Calculated properties

According to ωB97M-V/SMD//B3LYP-D4, the aqueous cleavage of the Si-Si bond of Si(SiH3)(OH)2-SiH3 (a cluster model of silicon) by F⁻ (6 further explicit waters, etchant at 1 mol/L, associative path) (remark: this method missed its lab check) has a gas-phase electronic contribution to the activation free energy at 25 °C of -79.9 kJ/mol, a continuum solvation component of the Gibbs free energy barrier at 25 °C of 54.6 kJ/mol, a contribution of the zero-point energy change to the free energy of activation at 25 °C of 4.9 kJ/mol, a thermal enthalpy correction to ΔG‡ (excluding ZPE) at 25 °C of -0.1 kJ/mol and an entropic contribution (−TΔS‡) to the Gibbs free energy of activation at 25 °C of 54.9 kJ/mol.
At the ωB97M-V/SMD//B3LYP-D4 level, the splitting of the silicon model compound Si(OH)₃-SiH₂SiH₃ at the Si-Si bond by the HF₂⁻ anion in water (explicit solvation by 3 further H2O, 1 mol dm⁻³ etchant, by an associative mechanism) (remark: this method missed its lab check) shows a gas-phase electronic contribution to the activation free energy at 25 °C of -85.4 kJ/mol, a continuum solvation component of the Gibbs free energy barrier at 25 °C of 70.1 kJ/mol, a contribution of the zero-point energy change to the free energy of activation at 25 °C of 13.6 kJ/mol, a thermal enthalpy correction to ΔG‡ (excluding ZPE) at 25 °C of -0.9 kJ/mol and an entropic contribution (−TΔS‡) to the Gibbs free energy of activation at 25 °C of 54.0 kJ/mol.
At the ωB97M-V/SMD//B3LYP-D4 level, the aqueous cleavage of the Si-As bond of SiH2(OH)-AsH2 (a cluster model of arsenic-doped silicon) by NH2O⁻ (3 further explicit waters, etchant at 1 mol/L, associative path) (remark: this method missed its lab check) shows a gas-phase electronic contribution to the activation free energy at 25 °C of 22.1 kJ/mol, a continuum solvation component of the Gibbs free energy barrier at 25 °C of 8.6 kJ/mol, a contribution of the zero-point energy change to the free energy of activation at 25 °C of -1.9 kJ/mol, a thermal enthalpy correction to ΔG‡ (excluding ZPE) at 25 °C of -3.4 kJ/mol and an entropic contribution (−TΔS‡) to the Gibbs free energy of activation at 25 °C of 8.9 kJ/mol.
At the ωB97M-V/SMD//B3LYP-D4 level, Si–O bond scission in Si(OSiH₃)(OH)₂-OSiH₃, a molecular model of SiO₂, via acidic hydrolysis with H₃O⁺ in water (explicit solvation by 2 further H2O, 1 mol dm⁻³ etchant, by an associative mechanism) (remark: this method missed its lab check; probably too high, as the hydronium must stay beside the bond) shows a gas-phase electronic contribution to the activation free energy at 25 °C of -49.1 kJ/mol, a continuum solvation component of the Gibbs free energy barrier at 25 °C of 71.8 kJ/mol, a contribution of the zero-point energy change to the free energy of activation at 25 °C of 6.7 kJ/mol, a thermal enthalpy correction to ΔG‡ (excluding ZPE) at 25 °C of -0.8 kJ/mol and an entropic contribution (−TΔS‡) to the Gibbs free energy of activation at 25 °C of 54.3 kJ/mol.
According to ωB97M-V/SMD//B3LYP-D4, aqueous scission of the Si-Si bond in SiH-Si by HF₂⁻ together with NH₄⁺ at the corner of a 10-atom silicon cage terminated with H, a cluster model of Si (111) (with 3 extra water molecules treated explicitly, 1 mol L⁻¹ preassembled etchant, via an associative pathway) (remark: this method missed its lab check; rough, as its top isn't a saddle) has a gas-phase electronic contribution to the activation free energy at 25 °C of 104.1 kJ/mol, a continuum solvation component of the Gibbs free energy barrier at 25 °C of -37.9 kJ/mol, a contribution of the zero-point energy change to the free energy of activation at 25 °C of -0.3 kJ/mol, a thermal enthalpy correction to ΔG‡ (excluding ZPE) at 25 °C of 2.8 kJ/mol and an entropic contribution (−TΔS‡) to the Gibbs free energy of activation at 25 °C of 46.7 kJ/mol.
At the ωB97M-V/SMD//B3LYP-D4 level, W–O bond scission in WO₂(OH)-OWO₂OH, a molecular model of WO₃, via acidic hydrolysis with H₃O⁺ in water (hydrolysis reaction, 3 additional explicit waters, etchant concentration 1 mol/L) (remark: this method missed its lab check; the metal has fewer neighbors than in many solids, so may react far more easily than its film; the metal may hold too few waters; ωB97M-V's barriers on metals are below measured ones; forms with a further bridge, which can be much lower, were left out) shows a gas-phase electronic contribution to the activation free energy at 25 °C of 17.8 kJ/mol, a continuum solvation component of the Gibbs free energy barrier at 25 °C of 30.1 kJ/mol, a contribution of the zero-point energy change to the free energy of activation at 25 °C of -4.1 kJ/mol, a thermal enthalpy correction to ΔG‡ (excluding ZPE) at 25 °C of -1.3 kJ/mol and an entropic contribution (−TΔS‡) to the Gibbs free energy of activation at 25 °C of 0.6 kJ/mol.
At the ωB97M-V/SMD//B3LYP-D4 level, the splitting of the silicon model compound SiH₂(SiH₃)-SiH₃ at the Si-Si bond by the OH⁻ anion in water (explicit solvation by 4 further H2O, 1 mol dm⁻³ etchant, by an associative mechanism) (remark: this method missed its lab check) shows a gas-phase electronic contribution to the activation free energy at 25 °C of -38.4 kJ/mol, a continuum solvation component of the Gibbs free energy barrier at 25 °C of 24.7 kJ/mol, a contribution of the zero-point energy change to the free energy of activation at 25 °C of 9.9 kJ/mol, a thermal enthalpy correction to ΔG‡ (excluding ZPE) at 25 °C of 0.6 kJ/mol and an entropic contribution (−TΔS‡) to the Gibbs free energy of activation at 25 °C of 51.3 kJ/mol.
According to ωB97M-V/SMD//B3LYP-D4, the cleavage by OH⁻ with N(CH₃)₄⁺ of the Si–O bond of Si(NH₂)₃–OSiH₃, a silicon oxynitride cluster, in aqueous medium (with 3 extra water molecules treated explicitly, 1 mol L⁻¹ preassembled etchant, via an associative pathway) (remark: this method missed its lab check) has a gas-phase electronic contribution to the activation free energy at 25 °C of -30.9 kJ/mol, a continuum solvation component of the Gibbs free energy barrier at 25 °C of 15.2 kJ/mol, a contribution of the zero-point energy change to the free energy of activation at 25 °C of 13.1 kJ/mol, a thermal enthalpy correction to ΔG‡ (excluding ZPE) at 25 °C of -4.0 kJ/mol and an entropic contribution (−TΔS‡) to the Gibbs free energy of activation at 25 °C of 63.4 kJ/mol.